Relaxed structures from a DFT study of Zn on Al's site near the interface of amorphous Al2O3 on amorphous InGaZn4O7

They can include metastable forms and reference structures, such as a clean host or a free molecule. Learned potentials proposed many of the starting structures, and made any amorphous part.

A periodic cell (Al51Ga11In11O155Zn45, charge -1), relaxed in HSE06:
273
Lattice="11 0 0 0 11 0 0 0 25.5228" pbc="T T T"
Zn 0.582 1.377 0.137
O 5.644 3.906 0.245
O 8.588 7.678 0.164
Al 10.658 4.591 0.322
Zn 5.113 8.72 0.364
Ga 6.742 0.441 0.48
Zn 3.637 3.944 0.546
Zn 10.568 7.828 0.482
O 7.114 9.677 0.565
In 7.522 5.793 0.665
O 3.22 8.773 0.724
Zn 8.669 2.269 1.389
O 3.032 5.558 1.425
O 5.998 7.223 1.405
O 10.478 1.569 1.824
O 3.955 2.155 1.779
O 6.938 1.298 2.09
O 7.855 3.921 2.097
O 10.878 4.492 2.11
In 7.773 8.42 2.108
O 0.806 7.639 2.172
In 5.851 3.167 2.341
Zn 4.472 6.536 2.367
Zn 1.355 5.785 2.467
Zn 2.381 8.879 2.495
O 8.553 6.538 2.568
Zn 10.733 10.891 2.734
Ga 3.088 1.057 3.013
O 9.553 9.359 2.97
O 1.732 10.712 3.005
Zn 0.338 2.819 3.158
O 4.912 4.886 3.324
Zn 10.538 7.745 3.632
O 3.805 7.936 3.608
O 6.985 9.571 3.643
In 8.964 4.825 3.651
O 4.42 0.092 3.811
Zn 6.367 0.62 3.854
O 2.162 2.459 3.876
O 5.726 2.525 4.381
O 1.952 5.515 4.411
Zn 5.317 8.925 4.427
In 3.419 3.937 4.598
Ga 8.681 10.007 4.597
O 10.237 3.425 4.711
O 10.317 0.18 4.759
Zn 5.799 5.716 4.848
O 0.959 8.447 4.946
O 9.973 6.347 5.026
Zn 1.123 10.402 5.013
Zn 2.628 7.352 5.067
O 7.62 5.028 5.322
O 7.72 0.401 5.387
O 6.379 7.374 5.577
Zn 4.266 0.479 5.706
In 0.409 4.874 5.729
O 8.959 8.652 5.822
Zn 9.442 1.525 5.948
Ga 8.162 6.872 5.918
O 4.649 4.626 6.074
O 2.409 0.205 6.22
In 6.489 3.224 6.198
O 5.089 9.745 6.173
In 10.78 8.003 6.65
O 1.798 3.603 6.686
O 3.269 7.719 6.857
Zn 6.632 10.801 6.907
O 5.377 1.451 7.022
Zn 1.522 1.675 7
O 8.217 2.447 7.174
Zn 5.333 8.135 7.227
O 0.568 6.18 7.428
Zn 2.773 9.584 7.452
O 10.722 1.456 7.615
O 0.803 9.361 7.734
O 8.74 6.912 7.753
Zn 4.688 5.121 7.957
O 6.263 4.046 8.195
Zn 2.326 6.814 8.258
Ga 1.974 3.835 8.534
O 5.608 6.756 8.542
O 6.754 9.646 8.452
Zn 4.241 1.185 8.574
Zn 9.72 2.86 8.561
Zn 0.064 10.843 8.684
Zn 7.007 2.371 8.813
Zn 7.317 5.637 8.835
O 2.564 2.122 8.907
O 3.846 10.302 8.933
Zn 10.255 5.732 8.955
O 3.126 5.117 9.115
In 8.325 8.526 9.137
O 0.4 4.012 9.432
O 8.795 4.477 9.359
O 9.503 10.132 9.716
O 5.692 1.414 9.936
O 2.437 7.685 9.925
O 8.574 2.048 10.097
Zn 5.7 10.249 10.099
O 10.485 7.106 10.297
O 1.181 10.977 10.304
O 7.547 7.108 10.424
Zn 5.53 7.284 10.401
In 2.852 9.61 10.691
Ga 8.568 0.376 10.838
In 2.164 1.698 10.995
Ga 8.431 3.686 11.117
Ga 1.119 7.25 11.092
Zn 3.48 5.116 11.218
O 4.773 8.85 11.254
Ga 5.412 2.472 11.402
O 6.614 3.892 11.371
Zn 0.409 4.402 11.396
Zn 10.784 9.965 11.416
O 7.173 10.399 11.384
O 3.715 3.19 11.513
Zn 8.998 6.955 11.73
O 3.509 0.315 11.814
O 9.604 4.934 11.865
O 4.954 6.144 11.95
O 1.72 5.754 12.08
O 1.204 8.809 12.054
O 9.788 0.42 12.192
O 0.731 2.656 12.163
O 9.409 8.649 12.662
Zn 6.474 5.299 12.789
O 8.47 2.642 12.906
Zn 4.734 7.853 12.984
Zn 7.744 9.58 13.034
O 5.637 1.631 13.14
Ga 10.194 1.973 13.129
Al 4.126 0.53 13.419
O 8.001 6.236 13.627
Zn 0.026 8.572 13.704
Zn 9.67 5.289 13.817
O 3.016 7.531 13.899
Ga 7.119 2.419 14.124
Zn 4.309 3.248 14.081
Al 2.023 6.063 14.051
O 6.34 8.329 14.109
Zn 1.566 2.695 14.159
O 3.183 1.657 14.272
O 6.182 4.061 14.345
O 2.732 4.422 14.253
O 0.242 6.67 14.258
O 4.229 9.989 14.346
O 0.191 1.257 14.436
O 10.56 3.749 14.408
O 7.209 10.636 14.62
O 1.243 9.636 14.834
Al 7.558 7.316 14.982
Al 2.857 8.926 14.954
Al 5.788 9.762 15.269
Al 0.369 0.001 15.562
O 7.798 1.881 15.774
O 9.023 7.829 15.852
Al 8.125 0.174 15.991
O 4.341 5.668 16.024
O 1.84 5.996 16.014
O 9.716 10.421 15.956
Al 10.777 3.775 16.125
Al 5.895 4.768 16.061
Al 0.215 6.703 16.08
O 4.587 3.222 16.165
Al 2.973 4.408 16.168
O 6.792 6.372 16.226
O 1.503 3.24 16.276
O 5.329 0.153 16.572
O 10.116 5.422 16.602
O 3.173 8.424 16.597
O 6.356 8.893 16.706
O 7.401 4.152 16.963
Al 9.729 8.962 16.964
O 0.919 0.525 17.062
Al 4.84 1.768 17.129
O 0.334 8.196 17.063
O 9.851 2.875 17.243
Al 3.489 6.471 17.408
Al 1.627 1.98 17.549
Al 7.964 2.535 17.528
Al 8.552 5.355 17.542
O 7.738 10.997 17.727
Al 6.405 7.447 17.793
Al 1.921 8.664 17.847
O 3.293 1.517 17.967
O 3.071 4.701 17.953
Al 6.085 10.239 17.998
O 6.169 2.336 18.208
O 5.001 6.56 18.435
O 7.765 6.579 18.556
O 2.394 7.182 18.608
O 9.485 9.425 18.659
O 1.089 2.918 18.933
O 2.227 10.042 18.857
O 8.794 1.883 19.075
Al 10.197 3.06 19.103
O 9.15 4.554 19.087
O 5.991 8.804 19.078
Al 8.947 0.128 19.24
Al 3.342 0.336 19.296
O 5.103 0.123 19.354
Al 2.505 4.167 19.517
Al 5.725 3.077 19.727
O 6.429 4.677 20.03
O 1.111 5.28 20.046
Al 10.005 8.491 20.048
O 3.934 3.071 20.132
Al 8.162 5.607 20.138
Al 5.17 5.914 20.071
O 0.73 8.413 20.122
O 10.684 0.247 20.264
Al 2.005 6.944 20.312
O 9.339 6.972 20.429
Al 1.184 10.138 20.45
O 7.764 10.795 20.543
O 3.551 5.552 20.622
Al 5.047 8.622 20.562
O 2.458 0.393 20.833
Al 6.127 0.329 20.918
O 10.517 3.02 20.93
O 3.317 8.314 20.939
O 5.919 2.062 21.151
O 5.838 7.128 21.183
Al 0.532 4.369 21.412
O 9.508 9.165 21.613
Al 10.761 1.427 21.669
O 5.315 9.943 21.665
Al 4.285 2.598 21.876
O 2.144 3.786 22.026
O 8.34 5.53 21.985
O 1.802 6.653 22.09
Al 9.016 7.276 22.147
Al 8.426 10.475 22.211
O 0.938 10.051 22.381
O 9.246 1.118 22.51
Al 3.256 5.316 22.495
Al 2.351 0.305 22.645
Al 2.956 8.066 22.703
O 3.989 1.117 22.794
O 4.698 4.069 22.817
O 6.851 0.321 22.93
O 1.075 1.627 22.918
O 10.722 4.826 22.93
O 7.637 7.887 22.986
Al 5.967 7.191 23.078
O 4.184 6.814 23.155
O 10.407 7.47 23.23
Al 8.897 4.595 23.338
O 7.52 3.369 23.398
Al 10.607 9.268 23.388
Al 5.087 10.492 23.396
Al 7.903 1.655 23.52
O 3.271 9.799 23.465
Al 0.759 6.345 23.608
Al 1.642 3.312 23.775
O 8.956 9.915 23.866
Al 5.998 4.203 24.033
O 2.207 5.145 24.025
O 5.792 8.806 24.078
O 6.521 5.857 24.191
O 1.922 7.839 24.171
Al 7.739 8.811 24.545
O 2.994 2.815 24.739
Al 2.077 9.484 25.005
O 5.179 0.196 25.097
O 0.348 3.183 25.062
O 9.041 4.737 25.119
O 0.253 9.418 25.087
O 8.076 1.451 25.237
O 2.029 0.223 25.412
O 0.362 6.126 25.411
Zn 2.583 6.582 25.439
Zn 3.665 1.237 25.472

A periodic cell (Al51Ga11In11O155Zn45, net moment 1 μB), relaxed in HSE06:
273
Lattice="11 0 0 0 11 0 0 0 25.5228" pbc="T T T"
Zn 0.485 1.269 0.056
O 5.543 3.764 0.208
O 8.62 7.672 0.17
Al 10.7 4.59 0.358
Zn 5.103 8.731 0.375
Ga 6.744 0.425 0.477
Zn 10.596 7.828 0.518
Zn 3.62 3.915 0.632
O 7.124 9.664 0.563
In 7.585 5.807 0.661
O 3.217 8.943 0.725
Zn 8.649 2.28 1.372
O 3.017 5.552 1.425
O 5.991 7.215 1.391
O 3.844 2.114 1.677
O 10.47 1.545 1.757
O 6.914 1.303 2.076
O 7.83 3.939 2.058
O 10.874 4.498 2.134
In 7.764 8.414 2.116
O 0.808 7.633 2.18
In 5.839 3.158 2.343
Zn 4.482 6.526 2.379
Zn 1.355 5.791 2.514
Zn 2.375 8.887 2.489
O 8.548 6.529 2.555
Zn 10.708 10.887 2.728
O 1.701 10.727 2.943
Ga 3.05 1.058 3.01
O 9.541 9.35 2.957
Zn 0.32 2.802 3.142
O 4.868 4.854 3.315
Zn 10.531 7.751 3.647
O 3.794 7.932 3.592
O 6.969 9.581 3.629
In 8.947 4.819 3.652
O 4.398 0.12 3.786
O 2.15 2.478 3.847
Zn 6.356 0.614 3.856
O 5.748 2.519 4.361
O 1.937 5.527 4.428
Zn 5.324 8.892 4.429
Ga 8.667 10.011 4.587
O 10.303 0.19 4.731
O 10.219 3.407 4.695
In 3.368 3.939 4.66
Zn 5.783 5.692 4.84
O 0.941 8.448 4.946
O 9.958 6.329 5.011
Zn 1.083 10.397 5.036
Zn 2.617 7.372 5.072
O 7.604 5.02 5.309
O 7.716 0.404 5.381
O 6.359 7.361 5.552
Zn 4.254 0.465 5.694
In 0.381 4.867 5.733
O 8.953 8.638 5.779
Zn 9.437 1.533 5.943
Ga 8.143 6.871 5.909
O 4.652 4.615 6.078
O 5.101 9.748 6.149
O 2.396 0.209 6.193
In 6.484 3.21 6.201
O 1.81 3.606 6.657
In 10.754 7.994 6.662
O 3.263 7.739 6.852
Zn 6.628 10.814 6.907
O 5.361 1.453 6.997
Zn 1.531 1.67 7.018
O 8.21 2.442 7.175
Zn 5.326 8.156 7.234
O 0.563 6.177 7.42
Zn 2.745 9.595 7.458
O 10.719 1.47 7.598
O 8.746 6.934 7.735
O 0.772 9.398 7.688
Zn 4.697 5.125 7.964
O 6.268 4.051 8.192
Zn 2.329 6.814 8.248
O 6.744 9.647 8.443
Ga 1.978 3.844 8.519
O 5.611 6.766 8.532
Zn 4.248 1.192 8.568
Zn 9.724 2.865 8.564
Zn 0.046 10.858 8.682
Zn 7.02 2.389 8.828
Zn 7.318 5.644 8.841
O 2.562 2.127 8.881
O 3.839 10.311 8.917
Zn 10.257 5.734 8.961
O 3.124 5.128 9.102
In 8.319 8.537 9.144
O 0.405 4.016 9.42
O 8.796 4.482 9.353
O 9.496 10.145 9.714
O 5.695 1.422 9.928
O 2.419 7.707 9.902
O 8.583 2.058 10.104
Zn 5.698 10.258 10.099
O 10.478 7.124 10.283
O 1.176 10.989 10.291
O 7.545 7.108 10.417
Zn 5.527 7.289 10.396
In 2.85 9.621 10.685
Ga 8.565 0.385 10.846
In 2.162 1.709 10.982
Ga 8.435 3.697 11.124
Ga 1.113 7.264 11.081
Zn 3.476 5.124 11.222
O 4.768 8.856 11.243
Ga 5.409 2.483 11.394
O 6.615 3.901 11.367
Zn 0.412 4.411 11.393
Zn 10.786 9.979 11.415
O 7.173 10.399 11.381
O 3.71 3.198 11.485
Zn 8.997 6.963 11.725
O 3.512 0.329 11.797
O 9.608 4.951 11.858
O 4.952 6.153 11.945
O 1.204 8.82 12.046
O 1.718 5.77 12.072
O 9.785 0.425 12.2
O 0.729 2.663 12.151
O 9.407 8.652 12.658
Zn 6.473 5.311 12.787
O 8.474 2.658 12.91
Zn 4.73 7.862 12.978
Zn 7.742 9.582 13.034
O 5.639 1.643 13.131
Ga 10.197 1.983 13.124
Al 4.125 0.548 13.405
O 8.002 6.244 13.629
Zn 0.024 8.583 13.7
Zn 9.681 5.313 13.814
O 3.017 7.551 13.9
Ga 7.117 2.429 14.12
Zn 4.31 3.259 14.091
Al 2.027 6.084 14.052
O 6.331 8.326 14.112
Zn 1.565 2.721 14.153
O 3.18 1.677 14.254
O 6.177 4.071 14.345
O 2.739 4.445 14.258
O 0.252 6.688 14.271
O 4.225 10.007 14.33
O 0.19 1.285 14.443
O 10.581 3.775 14.394
O 7.204 10.627 14.623
O 1.234 9.656 14.82
Al 2.85 8.954 14.945
Al 7.561 7.327 14.981
Al 5.772 9.766 15.263
Al 0.371 0.021 15.558
O 7.783 1.88 15.772
O 9.008 7.864 15.861
Al 8.118 0.175 15.989
O 4.358 5.692 16.034
O 1.859 6.023 16.03
O 9.72 10.448 15.969
Al 10.777 3.794 16.112
Al 5.894 4.772 16.061
Al 0.23 6.719 16.094
O 4.58 3.234 16.175
Al 2.98 4.426 16.174
O 6.845 6.362 16.249
O 1.506 3.261 16.283
O 5.317 0.167 16.569
O 10.104 5.443 16.585
O 3.172 8.479 16.594
O 6.301 8.886 16.706
O 7.384 4.146 16.961
Al 9.737 8.984 16.966
O 0.949 0.524 17.057
Al 4.829 1.776 17.141
O 0.34 8.221 17.07
O 9.852 2.872 17.214
Al 3.482 6.496 17.409
Al 7.956 2.543 17.515
Al 8.509 5.397 17.496
Al 1.629 1.993 17.55
O 7.723 10.971 17.723
Al 6.404 7.462 17.805
Al 1.932 8.725 17.845
O 3.288 1.534 17.995
O 3.078 4.725 17.959
Al 6.059 10.239 17.986
O 6.167 2.331 18.223
O 4.999 6.58 18.447
O 7.75 6.587 18.579
O 2.396 7.233 18.604
O 9.496 9.43 18.669
O 1.082 2.934 18.937
O 2.213 10.075 18.914
O 8.793 1.875 19.047
O 9.142 4.563 19.037
Al 10.181 3.071 19.051
O 6.016 8.818 19.092
Al 8.929 0.12 19.221
O 5.085 0.123 19.355
Al 3.323 0.375 19.353
Al 2.519 4.185 19.517
Al 5.728 3.066 19.744
O 1.115 5.326 20.012
O 3.932 3.06 20.131
O 6.44 4.663 20.057
Al 8.185 5.598 20.12
Al 5.191 5.914 20.067
Al 10.016 8.497 20.056
O 0.738 8.437 20.187
O 10.675 0.251 20.284
Al 2.005 6.984 20.302
O 9.359 6.967 20.428
Al 1.191 10.169 20.511
O 7.767 10.8 20.547
O 3.575 5.537 20.617
Al 5.065 8.611 20.562
Al 6.12 0.311 20.887
O 2.466 0.415 20.927
O 10.452 3.061 20.883
O 3.345 8.286 20.936
O 5.884 2.032 21.177
O 5.863 7.119 21.198
Al 0.512 4.38 21.328
Al 10.694 1.471 21.624
O 9.495 9.148 21.63
O 5.315 9.944 21.66
Al 4.241 2.571 21.867
O 2.133 3.803 21.953
O 8.429 5.49 21.986
O 1.819 6.65 22.085
Al 9.035 7.262 22.145
Al 8.426 10.474 22.212
O 9.209 1.131 22.504
Al 3.257 5.306 22.463
O 0.918 10.079 22.45
Al 3.004 8.04 22.696
Al 2.265 0.359 22.806
O 3.913 1.188 22.919
O 0.956 1.734 22.884
O 4.64 4.014 22.869
O 6.842 0.283 22.957
O 10.813 4.681 22.973
O 7.663 7.82 23.026
Al 5.986 7.152 23.095
O 4.206 6.768 23.16
O 10.431 7.445 23.228
Al 8.914 4.535 23.344
O 7.502 3.353 23.404
Al 10.6 9.258 23.407
O 3.327 9.735 23.436
Al 5.106 10.428 23.4
Al 7.867 1.637 23.519
Al 1.44 3.415 23.637
Al 0.793 6.354 23.604
O 8.96 9.905 23.875
Al 5.977 4.161 24.045
O 2.208 5.13 23.995
O 5.812 8.767 24.085
O 6.525 5.804 24.231
O 1.958 7.811 24.18
Al 7.75 8.791 24.553
O 2.859 2.841 24.707
O 1.994 0.296 24.919
Al 2.102 9.473 24.93
O 5.177 0.159 25.1
O 9.096 4.674 25.117
O 0.279 9.418 25.115
O 8.079 1.436 25.232
O 0.499 3.178 25.173
Zn 3.657 1.189 25.413
O 0.381 6.12 25.404
Zn 2.575 6.529 25.427

A periodic cell (Al51Ga11In11O155Zn45, net moment 1 μB), relaxed in HSE06:
273
Lattice="11 0 0 0 11 0 0 0 25.5228" pbc="T T T"
Zn 0.498 1.31 0.058
O 5.549 3.793 0.206
O 8.625 7.699 0.179
Al 10.639 4.593 0.34
Zn 5.099 8.75 0.381
Ga 6.722 0.435 0.48
Zn 10.597 7.84 0.512
O 7.109 9.674 0.563
Zn 3.606 3.943 0.658
In 7.547 5.829 0.667
O 3.201 8.906 0.717
Zn 8.663 2.26 1.373
O 5.98 7.235 1.392
O 3.009 5.581 1.455
O 3.876 2.104 1.614
O 10.484 1.542 1.772
O 6.922 1.299 2.081
O 7.847 3.921 2.057
O 10.866 4.498 2.114
In 7.767 8.427 2.116
O 0.801 7.631 2.169
In 5.849 3.157 2.326
Zn 4.483 6.538 2.389
Zn 1.338 5.783 2.521
Zn 2.373 8.885 2.495
O 8.509 6.525 2.558
Zn 10.716 10.883 2.727
Ga 3.072 1.059 2.945
O 1.713 10.727 2.931
O 9.546 9.351 2.96
Zn 0.328 2.805 3.136
O 4.888 4.859 3.304
In 8.949 4.816 3.644
O 3.795 7.942 3.597
O 6.975 9.584 3.635
Zn 10.54 7.758 3.651
O 4.401 0.125 3.766
O 2.177 2.485 3.794
Zn 6.357 0.617 3.855
O 5.73 2.525 4.355
O 1.945 5.522 4.427
Zn 5.329 8.896 4.431
In 3.389 3.932 4.638
Ga 8.673 10.015 4.592
O 10.309 0.188 4.735
O 10.232 3.411 4.689
Zn 5.794 5.696 4.836
O 0.953 8.454 4.94
O 9.965 6.331 4.999
Zn 1.101 10.407 5.018
Zn 2.625 7.365 5.075
O 7.612 5.02 5.309
O 7.718 0.407 5.381
O 6.368 7.366 5.553
Zn 4.251 0.477 5.67
In 0.389 4.867 5.731
O 8.963 8.64 5.783
Zn 9.44 1.53 5.947
Ga 8.152 6.871 5.906
O 4.654 4.623 6.069
O 5.089 9.754 6.147
O 2.4 0.212 6.191
In 6.483 3.212 6.195
O 1.81 3.6 6.656
In 10.767 8.001 6.659
O 3.27 7.735 6.854
Zn 6.62 10.818 6.903
O 5.356 1.456 6.988
Zn 1.53 1.666 7.023
O 8.211 2.445 7.172
Zn 5.336 8.16 7.234
O 0.566 6.18 7.415
Zn 2.762 9.597 7.449
O 10.718 1.464 7.602
O 8.748 6.929 7.733
O 0.789 9.39 7.699
Zn 4.696 5.13 7.956
O 6.266 4.051 8.186
Zn 2.331 6.817 8.25
O 6.741 9.641 8.434
Ga 1.979 3.842 8.516
O 5.614 6.765 8.531
Zn 4.249 1.193 8.563
Zn 9.726 2.864 8.563
Zn 0.052 10.851 8.683
Zn 7.022 2.393 8.826
Zn 7.319 5.642 8.836
O 2.563 2.125 8.884
O 3.844 10.311 8.919
Zn 10.257 5.734 8.957
O 3.127 5.125 9.099
In 8.318 8.535 9.139
O 0.406 4.017 9.416
O 8.796 4.481 9.354
O 9.497 10.141 9.711
O 5.698 1.422 9.924
O 2.427 7.7 9.909
O 8.584 2.056 10.102
Zn 5.698 10.256 10.096
O 10.483 7.118 10.284
O 1.178 10.985 10.294
O 7.547 7.107 10.415
Zn 5.529 7.286 10.396
In 2.852 9.618 10.685
Ga 8.566 0.382 10.842
In 2.164 1.705 10.984
Ga 8.435 3.694 11.124
Ga 1.117 7.259 11.084
Zn 3.479 5.122 11.218
O 4.771 8.853 11.244
Ga 5.411 2.479 11.394
O 6.616 3.897 11.367
Zn 0.413 4.407 11.39
Zn 10.786 9.974 11.415
O 7.173 10.395 11.376
O 3.712 3.195 11.489
Zn 9 6.96 11.722
O 3.514 0.325 11.799
O 9.609 4.947 11.859
O 4.954 6.149 11.946
O 1.205 8.816 12.048
O 1.72 5.764 12.075
O 9.784 0.42 12.198
O 0.729 2.66 12.151
O 9.408 8.648 12.66
Zn 6.474 5.306 12.789
O 8.474 2.653 12.911
Zn 4.731 7.858 12.978
Zn 7.743 9.58 13.032
O 5.64 1.638 13.132
Ga 10.197 1.977 13.124
Al 4.126 0.543 13.407
O 8.003 6.239 13.631
Zn 0.025 8.577 13.7
Zn 9.682 5.307 13.814
O 3.019 7.545 13.903
Ga 7.118 2.425 14.122
Zn 4.31 3.256 14.088
Al 2.028 6.079 14.052
O 6.332 8.321 14.115
Zn 1.564 2.716 14.155
O 3.18 1.673 14.255
O 6.177 4.066 14.346
O 2.738 4.441 14.261
O 0.253 6.682 14.273
O 4.226 10.002 14.333
O 0.191 1.277 14.442
O 10.579 3.768 14.396
O 7.207 10.623 14.625
O 1.235 9.648 14.825
Al 2.852 8.947 14.948
Al 7.564 7.322 14.983
Al 5.775 9.761 15.264
Al 0.373 0.015 15.559
O 7.783 1.876 15.777
O 9.013 7.859 15.863
Al 8.119 0.171 15.991
O 4.359 5.687 16.036
O 1.86 6.019 16.035
O 9.721 10.444 15.972
Al 10.774 3.789 16.115
Al 5.894 4.766 16.063
Al 0.229 6.713 16.096
O 4.579 3.229 16.176
Al 2.98 4.421 16.174
O 1.503 3.257 16.285
O 6.851 6.356 16.253
O 5.318 0.162 16.571
O 10.101 5.438 16.586
O 3.174 8.472 16.598
O 6.305 8.882 16.709
O 7.382 4.141 16.965
Al 9.74 8.979 16.968
O 0.95 0.517 17.058
Al 4.829 1.772 17.142
O 0.342 8.212 17.078
O 9.852 2.868 17.22
Al 3.48 6.489 17.412
Al 7.956 2.539 17.521
Al 8.502 5.399 17.494
Al 1.626 1.988 17.551
O 7.724 10.968 17.727
Al 6.399 7.458 17.809
Al 1.934 8.714 17.85
O 3.286 1.53 17.995
O 3.078 4.718 17.959
Al 6.057 10.235 17.987
O 6.164 2.326 18.228
O 4.998 6.57 18.449
O 7.747 6.589 18.584
O 2.404 7.228 18.616
O 9.504 9.428 18.671
O 1.081 2.93 18.94
O 2.212 10.066 18.92
O 9.139 4.566 19.038
O 8.796 1.874 19.058
Al 10.18 3.078 19.058
O 5.997 8.812 19.093
Al 8.929 0.116 19.222
O 5.084 0.119 19.352
Al 3.323 0.37 19.35
Al 2.514 4.175 19.512
Al 5.72 3.061 19.75
O 1.119 5.323 20.012
O 3.921 3.054 20.14
O 6.437 4.656 20.056
Al 8.184 5.601 20.121
Al 5.189 5.906 20.071
Al 10.025 8.496 20.058
O 0.746 8.421 20.213
O 10.683 0.247 20.283
Al 2.019 6.962 20.318
O 9.362 6.969 20.43
Al 1.198 10.158 20.519
O 7.761 10.793 20.544
O 3.569 5.536 20.621
Al 5.05 8.604 20.566
Al 6.114 0.303 20.884
O 2.483 0.402 20.931
O 10.457 3.077 20.895
O 3.329 8.268 20.959
O 5.872 2.02 21.178
O 5.855 7.118 21.199
Al 0.522 4.398 21.343
Al 10.683 1.475 21.612
O 9.495 9.155 21.626
O 5.3 9.941 21.661
Al 4.239 2.571 21.878
O 2.119 3.804 21.99
O 8.412 5.507 21.985
O 1.825 6.586 22.13
Al 9.025 7.279 22.143
Al 8.419 10.475 22.21
O 9.2 1.132 22.491
Al 3.285 5.274 22.476
O 0.926 10.07 22.451
Al 3.003 8.024 22.717
Al 2.264 0.353 22.797
O 4.687 4.031 22.82
O 3.912 1.19 22.946
O 0.953 1.709 22.862
O 6.838 0.281 22.957
O 10.815 4.742 22.97
O 7.655 7.845 23.022
Al 5.983 7.159 23.095
O 4.205 6.764 23.166
O 10.415 7.47 23.236
Al 8.896 4.564 23.349
O 7.51 3.359 23.406
Al 10.6 9.278 23.412
O 3.322 9.729 23.445
Al 5.11 10.418 23.406
Al 7.868 1.64 23.519
Al 0.75 6.367 23.61
Al 1.375 3.356 23.659
O 8.961 9.918 23.877
Al 5.98 4.176 24.039
O 2.305 5.066 24.077
O 5.805 8.771 24.089
O 6.519 5.821 24.223
O 1.937 7.809 24.18
Al 7.749 8.807 24.557
O 2.801 2.998 24.706
O 2.026 0.351 24.916
Al 2.112 9.504 24.929
O 5.156 0.161 25.103
O 0.241 3.153 25.069
O 9.044 4.774 25.108
O 0.294 9.447 25.117
Zn 3.707 1.348 25.225
O 8.059 1.439 25.233
O 0.388 6.106 25.394
Zn 2.55 6.591 25.486
